Calculated properties

- NaAlSi (space group P4/nmm): GGA-PBEsol density of states within about 0.4 eV of the Fermi level 0.154 states/eV per atom